Simulation summary

YCuTeS (space group Cm) by WC (remark: doubtful: it includes the strain energy of another functional's geometry) -> mixing enthalpy with respect to P3m1 YCuS2 and P3m1 YCuTe2 35.43 meV/atom